Computed values

Calculations on the (010) surface of Y5HfP6 in C2/m (17.6 Å film) with TM (remark: doubtful: it includes the strain energy of another functional's geometry) yield a surface energy σ of 1.64 J/m2. With DFT-r2SCAN, we obtain for a thin (001)-oriented layer of Fe<sub>5</sub>Co<sub>6</sub>Al (thickness ≈ 12 Å, indexed as {110} in the underlying cubic cell, Ni substituted for the outermost Co) a magnetic moment of 1.92 μB per atom. With DFT-PBEsol, we obtain for the (110) surface plane of tetragonal NaAuC<sub>2</sub> in #123 (t<sub>film</sub> = 5.3 Å) a surface energy σ of 0.17 J/m2. Calculations on a sheet of Sc2BiSbTe6 in Pm (1 layer) with HSE06+D3 yield a cleaving energy of 0.32 J/m2. Calculations on tetragonal Ru<sub>2</sub>RhAl<sub>3</sub> in #123 with DFT-r2SCAN yield an average volume per atom of 13.2 Å³/atom. Calculations on a neutral tin-site vacancy (site 1 of 2) in monoclinic SnGe<sub>3</sub> in #5 (Sn-rich environment, 36 atoms per supercell) with SCAN (remark: doubtful: it includes the strain energy of another functional's geometry) yield a formation enthalpy of 2.69 eV. Calculations on enargite-type Cu<sub>3</sub>SbS<sub>4</sub> with MS-PBEl yield an electronic DOS in a window of about ±0.4 eV centered on the Fermi energy of 0.212 states/eV per atom. Calculations on tetragonal In<sub>2</sub>GaAsSb<sub>2</sub> in #119 with DFT-PBEsol yield an elastic stiffness c44 of 32.35 GPa, an isotropic Poisson ratio (VRH) of 0.284, a hardness (Vickers, empirical estimate) of 3.756 GPa, a longitudinal sound velocity v<sub>l</sub> (polycrystalline) of 3.828 km/s, a transverse acoustic velocity v<sub>T</sub> in polycrystalline form of 2.103 km/s and a θ<sub>D</sub> from the mean sound velocity of 223.6 K. With r²SCAN+SOC, we obtain for the (001) surface plane of monoclinic SrCaAg in #12 (t<sub>film</sub> = 14.5 Å) a WF of 2.70 eV. With r²SCAN+D3(BJ), we obtain for iodine substituting for tellurium (next to 3 W) in orthorhombic WMoSe<sub>2</sub>Te<sub>2</sub> in #25 (site fraction 1/8) a substitutional energy of 0.98 eV. Calculations on the (100) surface plane of tetragonal CaFeNiAs<sub>2</sub> in #119 (t<sub>film</sub> = 4.0 Å) with DFT-r2SCAN (remark: not the ground state) yield a mean distance to the closest neighbouring atom of 2.409 Å, a film thickness t from the outermost nuclear positions of 4.497 Å and a shortest nearest-neighbor distance of 2.256 Å. With TM, we obtain for As substituting for S (5-fold site) in LaAuS2 in Pbcm (1 in 16) (remark: doubtful: it includes the strain energy of another functional's geometry) a substitutional energy of 2.61 eV. With DD-r²SCANH, we obtain for tetragonal SrHfO3 in I4/mcm a theoretical energy gap of 6.56 eV. Experiment gives SrHfO3 (cubic perovskite, Pm-3m) a band gap of 6.1 eV. With BEEF-vdW, we obtain for the (001) surface of Y3Co in Pnma (6.2 Å film) a WF of 3.29 eV. Calculations on the (11-20) surface plane of rhombohedral MgCdZn<sub>3</sub>Te<sub>5</sub> in #160 (t<sub>film</sub> = 4.4 Å) with DFT-r2SCAN yield a mean distance to the closest neighbouring atom of 2.607 Å, a film thickness t from the outermost nuclear positions of 2.981 Å and a shortest nearest-neighbor distance of 2.566 Å. Calculations on monoclinic Sc<sub>2</sub>GaAlN<sub>4</sub> in #12 with DFT-HSE06 yield a theoretical energy gap of 2.31 eV.